Compound; Space group; System; Theory; Remark; Result
a-InGaZnO (In:Ga:Zn = 1:3:2); -; "O atom (bonded to 2 Ga and 1 Zn; 3.53 Å from the defect) at interstitial H (charge +1; as a hydroxyl; nearest metals Ga at 2.5 Å, Zn at 2.6 Å, Zn at 2.6 Å, Zn at 2.7 Å and Zn at 2.7 Å)"; r2SCAN; "not checked against measurements; a learned potential made the glass; without the cell's charged background, about 0.2 eV higher per unit of positive charge; with the core hole its sign may differ"; "initial-state O 1s binding-energy shift (relative to its element's mean in the defect-free film) 0.11 eV; initial-state O 1s binding-energy shift (relative to the same atom without the defect) 0.23 eV"
the gas-phase dissociative electron attachment e⁻ + SiMe2(OSiMe3) → SiMe(OSiMe3) + CH3⁻; -; -; ωB97M-V//ωB97X-D3(BJ); not checked against measurements; thermochemical threshold energy at 0 K 2.13 eV
hexagonal LuAgPb; P-62m; structure optimized with r2SCAN; r2SCAN + spin-orbit coupling; -; "product ρλ of resistivity and mean free path (constant mean free path, along a) 136 ×10⁻¹⁶ Ω m²; product ρλ of resistivity and mean free path (constant mean free path, along c) 63.4 ×10⁻¹⁶ Ω m²; product ρλ of resistivity and mean free path (constant mean free path, from the conductivity's mean over directions) 98.3 ×10⁻¹⁶ Ω m²"
zinc-blende GaAs; F-43m; Zr migration by the vacancy mechanism, path: the lowest for long-range travel, on Ga's site, paired with a vacancy of Ga, charge -2; PBEsol; "a rival form or path lies close; the same calculation in r2SCAN missed its lab check"; "migration volume (positive if pressure raises the barrier) 7.9 Å³; slope of the migration barrier with tensile biaxial strain in the (001) plane (minimum over orientations) -76 meV/%; slope of the migration barrier with tensile biaxial strain in the (001) plane (maximum over orientations) 0 meV/%; slope of the migration barrier with tensile strain under uniaxial stress along [110] (minimum over orientations) -50 meV/%; slope of the migration barrier with tensile strain under uniaxial stress along [110] (maximum over orientations) 29 meV/%"
cleavage of bromine from surface-bound SiHBr₂, with SiHBr and Br both staying adsorbed, on tetragonal WSi₂(112) terminated by silicon; -; -; harmonic transition-state theory on r2SCAN+rVV10//rev-vdW-DF2; "the same calculation in rev-vdW-DF2 missed its lab check on barriers; the surface itself rearranges; no saddle, as the path falls straight to the products"; log10 of the backward rate constant in s⁻¹ (300 °C, per site at unit coverages) 7.8
gaseous BCl2(NSi2H6); -; name: dichloro(disilylamino)borane; ωB97M-V//ωB97X-D3(BJ); not checked against measurements; adiabatic ionization energy 9.74 eV
tetragonal CaZn₂Al₂; I4/mmm; structure optimized with r2SCAN; HSE06; -; mean Fermi velocity 10.8 ×10⁵ m/s
regular network Si-O bond near the interface of a-SiO₂ with an a-La₂O₃ overlayer; -; 2.7 Å into the amorphous SiO2 from interface 1, total charge 0, reaction: Si-O + H2O → Si-OH + H-O; RPBE; "one path at one site in one model; not checked against measurements"; reaction energy (final less initial state) -1.41 eV
rutile cell of 8 TiO₂ formula units in which 1 Al and 1 Ta occupy Ti sites; -; lowest-energy arrangement identified, zero stress, space group Cm (No. 8); DD-PBE0 on r2SCAN+rVV10 geometries; not checked against measurements; calculated band gap 3.33 eV
amorphous HfO₂ with 6.7 OH/nm²; -; "HfI4 adsorbed on a full inhibitor layer of acetylacetone (enol) (bound by Hacac + OH* → C5H7O2* + H2O; 3.3 per nm²), less one molecule per cell,, simulation cell cross-section 1.19 nm²"; optB88-vdW//r2SCAN+rVV10; "not checked against measurements; includes a rearrangement of the surface; one patch of a glass that a learned potential made"; molecular adsorption energy (negative if bound) -1.31 eV
one added water molecule (whole or as two hydroxyls) in amorphous In-Ga-Zn oxide (In:Ga:Zn = 3:1:2); -; at a site beside a void where it rests at charge 0 as two hydroxyls, with O bonded to Zn at 2.05 Å, In at 2.23 Å, In at 2.36 Å, and O bonded to In at 2.07 Å, In at 2.15 Å; DD-PBE0; "a learned potential made the glass; not checked against measurements, and a related check on crystals missed; one site in one model"; energy as two hydroxyls less that as the whole molecule -0.35 eV
AlCl₂I on the Al/Sc-terminated (111) surface of Al₃Sc; -; -; rev-vdW-DF2; some starts fell apart, so it may be short-lived; "shortest bond from adsorbate Al to surface Al 2.60 Å; shortest bond from adsorbate Al to surface Sc 3.10 Å; shortest bond from adsorbate Cl to surface Sc 2.65 Å; shortest bond from adsorbate I to surface Sc 3.07 Å; shortest bond from adsorbate I to surface Al 3.21 Å; longest Al-Cl bond length within the adsorbate 2.24 Å"
orthorhombic Hf₀.₅Zr₀.₅O₂ slab between the (111) surfaces of two TiN electrodes; -; model's 23 Zr atoms bonded to seven O in the orthorhombic Hf0.5Zr0.5O2 in a stack; PBEsol on r2SCAN geometries; "atoms' shifts narrowly missed their lab check; one small model of the interface; the stack's own moments are left out; the shift's zero is unsure by a few tenths of an eV"; "mean initial-state Zr 3d binding-energy shift (relative to the mean line 3 to 5.5 Å from the metal in the orthorhombic Hf0.5Zr0.5O2) -0.03 eV; lowest initial-state Zr 3d binding-energy shift (relative to the mean line 3 to 5.5 Å from the metal in the orthorhombic Hf0.5Zr0.5O2) -0.21 eV; highest initial-state Zr 3d binding-energy shift (relative to the mean line 3 to 5.5 Å from the metal in the orthorhombic Hf0.5Zr0.5O2) 0.15 eV"
tetragonal Li₂PdH₂; I4/mmm; structure optimized with r2SCAN; HSE06 + Boltzmann transport with a constant relaxation time; "the same calculation in r2SCAN missed its lab check on Hall coefficients for a constant mean free path; so anisotropic that a polycrystal's value can lie far from the mean"; "ordinary weak-field Hall coefficient at 295 K (negative if electron-like) (field along a) -4.06 ×10⁻¹⁰ m³/C; ordinary weak-field Hall coefficient at 295 K (negative if electron-like) (field along c) -3.63 ×10⁻¹⁰ m³/C; ordinary weak-field Hall coefficient at 295 K (negative if electron-like) (averaged over directions) -3.92 ×10⁻¹⁰ m³/C"
Ru; P63/mmc; free-standing 0.7 nm thick (10-10) film, 6 atomic layers, both faces Ru-terminated and cut 0.78 Å above the next layer, with 8.7 O atoms/nm² adsorbed in an ordered layer on the top face; RPBE on rescaled r2SCAN geometries; functionals differ widely on its moments; "largest atomic magnetic moment 0.29 μB; lowest atomic magnetic moment (negative if opposed to the largest) 0.00 μB; net sum of the atomic magnetic moments (per 7-atom cell) 0.43 μB"
adsorbate-free Ir(111) surface; -; ordered monolayer of the phosphonic acid C12H27O3P (R-PO(OH)2 → RPO3H* + ½ H2, R = dodecyl), grafting density 5.24 molecules/nm², 1 per simulation cell; r2SCAN+rVV10 on rev-vdW-DF2 geometries; "this kind of calculation missed its lab check; such changes were mostly too negative"; change in work function on coating -2.76 eV
bare Mo(110) slab; -; "O atom (in C5MoO5; bonded to C, and to Mo of the surface) of the adsorbed product of the step Mo(CO)6 → Mo(CO)5* + CO*, areal coverage of 0.89 per square nanometer"; RPBE ΔSCF on r2SCAN+rVV10 geometries; "its lab check passed, but had no case like this; the product may have lower forms"; core-level O 1s binding energy (from the Fermi level, calibrated to one measured line) 530.79 eV
gas-phase DI channel e⁻ + SiF₂(NH₂)₂ → 2e⁻ + SiF(NH₂)₂⁺ + F; -; -; PBE0-D3(BJ)//ωB97X-D3(BJ); not checked against measurements; thermochemical threshold energy at 0 K 13.21 eV
gas-phase dissociative electron attachment e⁻ + GeMe(NH2) → GeMe + NH2⁻; -; -; PBE0-D3(BJ)//ωB97X-D3(BJ); not checked against measurements; thermochemical threshold energy at 0 K 3.15 eV
low-density a-InGaZnO₄ model with ρ = 5.53 g·cm⁻³; -; "O atom (bonded to 2 In and 1 Ga; 3.48 Å from the defect) at interstitial H (charge -1; as a hydroxyl; nearest metals Zn at 2.3 Å, Zn at 2.4 Å, Ga at 3.0 Å, In at 3.0 Å and Zn at 3.0 Å)"; HSE06 on r2SCAN geometries; "such values missed their lab check; a learned potential made the glass; metals trap two of the electrons, and in HSE06 such forms are almost never as stable as charge +1; includes a lasting rearrangement of the glass"; quadrupole coupling C_Q of ¹⁷O 5.50 MHz
hydrogenated a-Si containing 10 atomic percent hydrogen (represented by H₁₂Si₁₀₈); -; reaction Si-H + H2O → Si-OH + H2 of one molecule with one Si-H bond, at one 1.49 Å bond picked as typical, with the attacked Si bonded to H at 1.49, H at 1.49, Si at 2.30 and Si at 2.30 Å, and the leaving H to 1 Si; r2SCAN on r2SCAN+rVV10 geometries; "barely checked against measurements; a learned potential made the glass; probably about 0.2 eV too low, to judge by coupled cluster on molecules"; activation barrier (from the molecule's lowest state beside the bond) 1.19 eV
GaAs (F-43m) with 6.25% of the As atoms replaced by Te (1.4×10²¹ cm⁻³); -; non-SOC calculation, ordered array of neutral impurities, host at its undoped r2SCAN lattice constants; HSE06 on r2SCAN geometries; not checked against measurements; "Fermi level above the conduction band edge (undoped host with as many electrons in rigid bands) 0.851 eV; density of states at the Fermi level (undoped host with as many electrons in rigid bands) 7.5e+21 per eV per cm³"
ScAl7N8; Cm; As on N's site, an ordered alloy, on the 2a site with 4 Al neighbours at a mean 1.94 Å; HSE06; -; "zero phonon line (electron capture at charge +1) 4.03 eV; relaxation energy (electron capture at charge +1) 0.80 eV; mean phonon energy (electron capture at charge +1) 62 meV; lower bound on the Huang Rhys factor (electron capture at charge +1) 12.9; classical barrier to nonradiative capture (electron capture at charge +1) 3.28 eV; emission peak if radiative (electron capture at charge +1) 3.23 eV"
monoclinic gallium sesquioxide; -; pair made of a nitrogen substitutional on oxygen and a nitrogen substitutional on oxygen (NO–NO), charge +2, on the O site with 3 Ga at 1.84 to 1.94 Å, atom: N with 1 N at 1.25 Å and 2 Ga at 1.99 to 2.18 Å, part of the defect; PBEsol ΔSCF on r2SCAN geometries; "such values missed their lab check; less sure, as charge may have moved towards the hole"; core-level N 1s binding-energy shift (relative to N on O's site at charge -1) 4.46 eV